Task: estimate the r2SCAN+rVV10 result for a neutral Au-on-In antisite in Ca3AuIn3Ge2 (space group P31m) (27-atom cell).
Answer: near-Fermi-level density of states (DOS, window half-width ≈ 0.4 eV) 0.243 states/eV per atom

Task: estimate the DFT-HSE06 result for a neutral barium vacancy (V_Ba) (8-fold site) in Ba3GaO5 (space group I4/mcm, no. 140) (36-atom cell).
Answer: near-Fermi-level density of states (DOS, window half-width ≈ 0.4 eV) 0.683 states/eV per atom

Task: estimate the r2SCAN+SOC result for germanium at the antimony position (Ge_Sb) in Y4As3Sb (space group Cmmm, no. 65) (1 in 4).
Answer: near-Fermi-level density of states (DOS, window half-width ≈ 0.4 eV) 0.181 states/eV per atom

Q: What does DFT-r2SCAN give for a neutral ruthenium vacancy (V_Ru) (site 1 of 3) in Ru5Rh (space group P-6m2, no. 187) (54-atom cell)?
A: The near-Fermi-level density of states (DOS, window half-width ≈ 0.4 eV) is 0.892 states/eV per atom.

Task: estimate the DFT-r2SCAN result for a neutral copper vacancy (V_Cu) (site 3 of 3) in MgSc6Cu5 (space group Cmmm, no. 65) (36-atom cell).
Answer: near-Fermi-level density of states (DOS, window half-width ≈ 0.4 eV) 0.768 states/eV per atom

Task: estimate the PBEsol+SOC result for zinc at the manganese position (Zn_Mn) in MnGaGe (space group P4/nmm, no. 129) (1 in 8).
Answer: near-Fermi-level density of states (DOS, window half-width ≈ 0.4 eV) 0.554 states/eV per atom and maximum absolute site-resolved orbital moment m_orb 0.031 μB

Q: What does DFT-r2SCAN give for Mg7InSn2 (space group I4/mmm, no. 139)?
A: The near-Fermi-level density of states (DOS, window half-width ≈ 0.4 eV) is 0.216 states/eV per atom.

Q: What does DFT-HSE06 give for scandium at the niobium position (Sc_Nb) in Nb2Pd9Bi (space group P4/mmm, no. 123) (1 in 4)?
A: The near-Fermi-level density of states (DOS, window half-width ≈ 0.4 eV) is 0.380 states/eV per atom.

Q: What does vdW-DF-cx give for MoReS3Te (space group Pmn21, no. 31)?
A: The near-Fermi-level density of states (DOS, window half-width ≈ 0.4 eV) is 0.596 states/eV per atom.

Task: estimate the DFT-PBEsol result for In substituting for Al (next to 1 N) in Ga2Al3N3P2 (space group R3m) (1 in 12).
Answer: near-Fermi-level density of states (DOS, window half-width ≈ 0.4 eV) 0.110 states/eV per atom

Q: What does HSE12s give for In3B3P5As (space group P3m1)?
A: The near-Fermi-level density of states (DOS, window half-width ≈ 0.4 eV) is 0.038 states/eV per atom.

Task: estimate the optB88-vdW result for Sc3ZrGe2C2 (space group P3m1, no. 156).
Answer: near-Fermi-level density of states (DOS, window half-width ≈ 0.4 eV) 0.295 states/eV per atom

Task: estimate the DFT-PBEsol result for Ga substituting for Sn (site 1 of 2) in Ni6AuIn3Sn2 (space group Pmm2) (1 in 4).
Answer: near-Fermi-level density of states (DOS, window half-width ≈ 0.4 eV) 0.639 states/eV per atom

Task: estimate the WC result for PdRh2Se4 (space group Fd-3m, no. 227).
Answer: near-Fermi-level density of states (DOS, window half-width ≈ 0.4 eV) 0.528 states/eV per atom

Task: estimate the r2SCAN+SOC result for Ba3LaIn4 (space group P4/mmm).
Answer: near-Fermi-level density of states (DOS, window half-width ≈ 0.4 eV) 0.688 states/eV per atom

Q: What does DFT-HSE06 give for Zr2N2Te (space group P-3m1, no. 164)?
A: The near-Fermi-level density of states (DOS, window half-width ≈ 0.4 eV) is 0.079 states/eV per atom.

Q: What does DFT-HSE06 give for neutral lithium at an interstitial site (Li_i) in Ga3Al5N7As (space group Cm, no. 8) (32-atom cell) (remark: doubtful: the cell may not be fully relaxed)?
A: The near-Fermi-level density of states (DOS, window half-width ≈ 0.4 eV) is 0.082 states/eV per atom.

Q: What does DFT-PBEsol give for Sr2Ni4GeSi (space group P-3m1, no. 164)?
A: The near-Fermi-level density of states (DOS, window half-width ≈ 0.4 eV) is 0.607 states/eV per atom.

Task: estimate the DFT-PBEsol result for a neutral iridium vacancy (V_Ir) (4-fold site) in Ca2Ir3PdGe4 (space group P-4m2, no. 115) (30-atom cell).
Answer: near-Fermi-level density of states (DOS, window half-width ≈ 0.4 eV) 0.506 states/eV per atom

Q: What does optPBE-vdW give for selenium at the arsenic position (Se_As) in AsP3 (space group R3m, no. 160) (1 in 16)?
A: The near-Fermi-level density of states (DOS, window half-width ≈ 0.4 eV) is 0.205 states/eV per atom.

Q: What does SOGGA give for Ru2CoCu (space group P-6m2, no. 187)?
A: The near-Fermi-level density of states (DOS, window half-width ≈ 0.4 eV) is 1.116 states/eV per atom, the near-E_F spin polarization is 11.61 % and the maximum local spin moment is 0.798 μB.

Task: estimate the LDA+U result for CaNi3O4 (space group Pm-3n, no. 223).
Answer: near-Fermi-level density of states (DOS, window half-width ≈ 0.4 eV) 0.051 states/eV per atom

Q: What does DFT-PBEsol give for Cr substituting for Nb in Nb3Ir (space group Pm-3n) (1 in 24)?
A: The near-Fermi-level density of states (DOS, window half-width ≈ 0.4 eV) is 0.788 states/eV per atom, the near-E_F spin polarization is 2.29 % and the maximum local spin moment is 1.114 μB.

Task: estimate the DFT-HSE06 result for Cd substituting for Ga in Zn2Ga (space group I4/mmm) (1 in 9).
Answer: near-Fermi-level density of states (DOS, window half-width ≈ 0.4 eV) 0.217 states/eV per atom